Computed values

Q: What does r2SCAN give for BCDy₂ (C2/m) (remark: 4f moments left out)?
A: The net magnetic moment μ is 0.00 μ_B/atom.

Task: estimate the r2SCAN result for silicon monotelluride (Pnma).
Answer: net magnetic moment μ 0.00 μ_B/atom

Task: estimate the HSE06 result for La3AlS6 (Cmc21).
Answer: net magnetic moment μ 0.00 μ_B/atom

Task: estimate the r2SCAN result for Ba₃IrO₇ (P4/mbm) (remark: the magnetic order is undecided).
Answer: net magnetic moment μ 0.09 μ_B/atom

Q: What does optB86b-vdW give for Te₅Ti (Cmcm)?
A: The net magnetic moment μ is 0.00 μ_B/atom.

Task: estimate the r2SCAN+rVV10 result for chalcopyrite MgSiP2 (I-42d).
Answer: net magnetic moment μ 0.00 μ_B/atom

Q: What does r2SCAN give for Al₂Li₃Zn (I4₁/amd)?
A: The net magnetic moment μ is 0.00 μ_B/atom.

Q: What does r2SCAN give for K₂P₃Pd₄ (I-4m2)?
A: The net magnetic moment μ is 0.00 μ_B/atom.

Task: estimate the PBEsol result for SmCuAl (P-62m) (remark: 4f moments left out).
Answer: net magnetic moment μ 0.00 μ_B/atom

Task: estimate the r2SCAN result for B₂CeOs₂Rh (Cmmm) (remark: the magnetic order is undecided).
Answer: net magnetic moment μ 0.07 μ_B/atom

Task: estimate the r2SCAN+D4 result for telluronevskite (Bi₃Se₂Te).
Answer: net magnetic moment μ 0.00 μ_B/atom

Task: estimate the r2SCAN+rVV10 result for yttrium indium oxide (P6₃cm).
Answer: net magnetic moment μ 0.00 μ_B/atom

Q: What does r2SCAN give for alpha-titanium monoxide (remark: the magnetic order is undecided)?
A: The net magnetic moment μ is 0.00 μ_B/atom.

Q: What does r2SCAN+rVV10 give for GdIr₂Si₂ (P4/nmm)?
A: The net magnetic moment μ is 0.00 μ_B/atom.

Q: What does r2SCAN0 give for F₇HfPr (P2₁) (remark: 4f moments left out)?
A: The net magnetic moment μ is 0.00 μ_B/atom.

Task: estimate the HSE06 result for Be₂CuGaSe₄ (I-42m).
Answer: net magnetic moment μ 0.00 μ_B/atom